substitutional N on an O site near the amorphous Al2O3/amorphous InGa3Zn2O8 interface (depth in a-InGa3Zn2O8 = 2.5 Å, relative to interface 1) was studied in HISS (remark: one site in one model; includes a wider rearrangement of the stack; an unsure charge correction; the same calculation in HSE06 missed its lab check), where its (+5/-1) charge transition level above the a-InGa3Zn2O8 VBM equals 2.72 eV.